Calculated properties

Co₄NiSi₁₀ [C2/m] was studied in RPBE (remark: doubtful: it includes the strain energy of another functional's geometry), where its E_f equals -0.4 eV atom⁻¹. Within PBE, BaCeNCl3 [Ima2] (+2.4% biaxial strain in the (001) plane) is found to have a total energy per atom referenced to zero strain of 3.129 meV atom⁻¹ and an average in-plane stress (σ_xx + σ_yy)/2 (tensile > 0) of 0.717 GPa. Within PBE, w-boron nitride (-1.2% uniaxial strain along [1-100]) is found to have a hole conductivity effective mass (directional harmonic mean) of 0.689 m_0, a total energy per atom referenced to zero strain of 2.584 meV atom⁻¹ and a σ_uniaxial (tensile > 0) of -11.19 GPa. Within PBEsol, Ru4GeSi3 [R3] is found to have a V/N of 13 A^3/atom. Within PBEsol, Tl₂OsCl₃Br₃ [Fmm2] (+3.6% biaxial strain in the (001) plane, other dimensions held) is found to have a ⟨d_NN⟩ of 2.626 angstrom, a shortest Os–X distance (X in the first shell) of 2.315 angstrom and a d_max from Os to its first coordination shell of 2.476 angstrom. GaAl₃As₄ [Amm2] (+3% uniaxial strain along [100], other dimensions held) was studied in PBEsol (remark: without LO-TO splitting), where its maximum zone-center phonon frequency (no LO-TO splitting) equals 364 cm^-1. Within PBE+U, CsNaVO3 [Cmcm] is found to have a total magnetic moment per atom of 0.2 μ_B/atom. TiNbRu₂ [P4/mmm] was studied in PET-MAD-S 1.6 (machine-learned potential), where its E_f equals -0.5 eV atom⁻¹.